formula; symmetry; functional; remark; net magnetic moment [μB/atom]
Mg2TaN3; Immm, #71; B3LYP; -; 0.0
ScCr2Nb3N6; P63/mcm; DFT (r2SCAN); -; 0.0
ThPH; P6_3/mmc, #194; DFT (LDA); -; 0.0
Y2CoNi9; Immm; DFT (r2SCAN); -; 0.4
AlSiNSeF2; P2_1/c, #14; r²SCAN+rVV10; -; 0.0
YBiIrO5; P-4m2; r²SCAN+rVV10; -; 0.0
Ra2MoO4; Pnma, #62; DFT (r2SCAN); -; 0.0
Mg2HgCdTe4; R3m; r²SCAN+rVV10; -; 0.0
Fe3Co3Ga2; Pmmm; DFT (r2SCAN); -; 1.5
Co3SnSi; P4/nmm, #129; DFT (r2SCAN); the magnetic order is undecided; 0.8
Rh3WO8; Immm, #71; DFT (r2SCAN); the magnetic order is undecided; 0.0
Nb2OTe2; C2/m, #12; r²SCAN+rVV10; the magnetic order is undecided; 0.0